Computed values

HSE06 run on ordered ZnSe0.25S0.75 (P-43m, #215), Si replacing Zn, an ordered alloy finished: closest silicon–sulfur distance, charge state +2 = 2.16 angstrom, Δr(Si) from the lattice site, q = +2 = 0.04 angstrom, closest silicon–sulfur distance, charge state 0 = 2.45 angstrom, Δr(Si) from the lattice site, q = 0 = 0.47 angstrom